## Pd₂Te [#194]
PBEsol results
cell volume per atom: 18.9 Å³/atom

## In₈TeSeS₂ [#25], 1 + 1 superlattice
r2SCAN results
cell volume per atom: 26.9 Å³/atom